Calculated properties

Crystal; Space group; Case; Functional; Result
elemental tantalum; Im-3m; Al solute substituting for Ta at the 71° mixed dislocation with Burgers vector 1/2⟨111⟩, slip vector 1/2⟨111⟩ on (110), line sense along ⟨111⟩, one defect per 8.5 Å of dislocation length; DFT-PBEsol; "bulk value of the shortest Al bond length 2.85 Å; q_Löwdin(Al), bulk -0.57 e"
InP; F-43m; Al on In's site at the In core of the 90° Shockley partial, Burgers vector 1/6⟨112⟩, line along ⟨110⟩, glide plane (111), core structure: glide set, with the double-period reconstruction, one defect per 16.7 Å of line; DFT-r2SCAN; "nearest-neighbor distance of Al at the dislocation core, charge state 0 2.37 Å; Löwdin Q(Al), core site, charge state 0 0.41 e; distance from the dislocation core center to the most stable site, q = 0 4.5 Å; excess Voronoi volume, in the undecorated dislocation core, of the lowest-energy site for defect charge 0 -3.7 %"